At the DFT (PBEsol) level, YGa4AlAs6 (P3m1) shows a hole mass (harmonic mean over directions) of 0.216 m_e. At the Hartree-Fock level, tetragonal BaAg2O2 (I4_1/amd) shows a lowest optical phonon at the zone centre (negative if imaginary) of -75.00 cm⁻¹. At the PET-OMAD-S (machine-learned potential) level, monoclinic ZrTaVSi6 (P2) shows a shear modulus (Hill average) of 110.0 GPa, a Young's modulus (Hill average) of 267.2 GPa, a Poisson's ratio (Hill average) of 0.215, a longitudinal speed of sound in a polycrystal of 6.919 km/s, a transverse speed of sound in a polycrystal of 4.169 km/s and an elastic Debye temperature of 565.0 K. According to vdW-DF-C09, NbV3C4 (Pmm2) has a calculated band gap of 0.00 eV. At the DFT (PBEsol) level, hexagonal WN2 (tungsten dinitride) (P-6m2) (ε_biax = +2.4% in the (10-10) plane, all other strains zero) (remark: doubtful) shows a mean electronic relative permittivity of 14.50 and a long-wavelength refractive index (mean over directions) of 3.808. At the HSE12+SOC level, cubic Ca3MgN (Pm-3m) (cell parameters taken from Sr3MgN) shows a density of states within about 0.2 eV of the Fermi level of 0.439 states/eV per atom. At the PET-MAD-S 1.6 (machine-learned potential) level, W8Pd (I4/mmm) shows a lowest optical phonon at the zone centre (negative if imaginary) of 93.58 cm⁻¹. According to HSE06 hybrid DFT, hexagonal HfPt2Ga (P6_3/mmc) (ε_biax = +1.5% in the (11-20) plane, all other strains zero) has a calculated band gap of 0.00 eV. According to r²SCAN-L, Mn3B4 (Immm) has a calculated band gap of 0.00 eV. Experimentally, Mn3B4 (Immm) has a band gap of 0 eV (metallic, no gap). According to rMGGAC, rhombohedral LaBiRuAlO6 (R3) has a density of states within about 0.2 eV of the Fermi level of 0.409 states/eV per atom, a spin polarisation near the Fermi level of -99.99 % and a largest spin moment on one atom of 0.749 μB. At the DFT (PBEsol) level, orthorhombic HgZn2Se3 (Imm2) shows a hole mass (harmonic mean over directions) of 0.090 m_e, a shear modulus (Hill average) of 23.04 GPa, a Young's modulus (Hill average) of 61.27 GPa, a Poisson's ratio (Hill average) of 0.330 and a longitudinal speed of sound in a polycrystal of 3.742 km/s. At the DFT (PBEsol) level, rhombohedral ordered Ge0.1Si0.9 (R3m) shows a lowest optical phonon at the zone centre (negative if imaginary) of 68.22 cm⁻¹. According to r2SCAN meta-GGA, CaZn (Cmcm) has a density of states within about 0.2 eV of the Fermi level of 0.747 states/eV per atom and a mean Fermi velocity of 4.970 10⁵ m/s. At the optB86b-vdW level, Pb2GeSi2 (R-3m) (on the lattice of Sn2GeSi2) (remark: doubtful: a control may not isolate what it is meant to, or may not be quite as described) shows a density of states within about 0.2 eV of the Fermi level of 0.275 states/eV per atom. At the TPSSh level, tetragonal ordered Sc0.5In0.25Al0.25N (P4mm) (ε_biax = +1.5% in the (001) plane) shows a calculated smallest direct gap of 1.148 eV. According to HSE06 hybrid DFT, Pt2In2Sn (P-3m1) (remark: doubtful: it includes the strain energy of another functional's geometry) has a formation energy of -0.56 eV per atom.